1. bare CoSi$_{2}$(111) slab whose topmost trilayer is Si–Co–Si, C atom (bonded to H and 2 C; one of 4 alike) of intact adsorbed ZrCp(NMe2)3, adsorbed at a surface density of 0.91 × 10¹⁴ per cm²: PBEsol ΔSCF on r2SCAN+rVV10 geometries (remark: its lab check passed, but had no case like this; partly dissociated, with a bond stretched by over 18%; the hole is probably overscreened in this small cell; a charge-transfer final state, so the main line may lie higher) C 1s binding energy (referenced to the Fermi level, calibrated to one measured line) 283.97 eV
2. amorphous Ga-Zn oxide (Ga:Zn = 1:1), O atom (neighbours Ga at 1.81 Å (which has 4 O), Zn at 1.91 Å (4 O), Zn at 1.96 Å (4 O); 2.28 Å from the defect) at an O vacancy (charge +2; the missing O was bonded to 2 Ga and 1 Zn; nearest metals Ga at 2.0 Å, Ga at 2.1 Å, Zn at 2.1 Å, Ga at 2.2 Å and Ga at 3.2 Å): r2SCAN ΔSCF (remark: not checked against measurements; a learned potential made the glass; includes a lasting rearrangement of the glass; without the cell's charged background, about 0.2 eV higher per unit of positive charge) ΔBE(O 1s) relative to the O mean in the defect-free film -0.33 eV